Simulation summary

Within HSE06, monoclinic Hf$_{2}$S$_{2}$SeTe (Cm) (Cm chemical order, 30% hetero-pairs) (remark: doubtful: it includes the strain energy of another functional's geometry) is found to have an energy relative to the Pm order with 60% unlike pairs of -9.080 meV/atom.